Calculations on an O atom (neighbours Ga at 1.96 Å (which has 4 O), Ga at 2.00 Å (4 O), Ga at 2.02 Å (5 O), In at 2.17 Å (5 O); 2.41 Å from the defect) at an O vacancy (charge +2; the missing O was bonded to 1 In, 2 Ga and 1 Zn; nearest metals In at 2.3 Å, Zn at 2.3 Å, Ga at 2.4 Å, Ga at 2.7 Å and Ga at 2.9 Å) in amorphous InGaZnO4 (broadening = 1 eV, energy calibrated to expt. ZnO peak) with r2SCAN with half a core hole (remark: not checked against measurements; a learned potential made the glass; includes a lasting rearrangement of the glass) yield a peak cross-section of the O K-edge absorption (1st of 3 peaks) of 1.34 Mb, a peak cross-section of the O K-edge absorption (2nd of 3 peaks) of 1.12 Mb and a peak cross-section of the O K-edge absorption (3rd of 3 peaks) of 0.52 Mb.